Calculated properties

amorphous phase of InGaZnO4 (270 K/ps quench), Zn atom (bonded to 4 O; 3.73 Å from the defect) at an O vacancy holding two H (charge 0; as two H on metals; the missing O was bonded to 2 Ga and 1 Zn; nearest metals Zn at 1.8 Å, Ga at 2.0 Å, Ga at 2.2 Å, In at 3.6 Å and Zn at 3.7 Å) by r²SCAN (remark: such values missed their lab check; a learned potential made the glass; includes a lasting rearrangement of the glass) => zinc-67 quadrupolar coupling C_Q 28.3 MHz, ηQ 0.87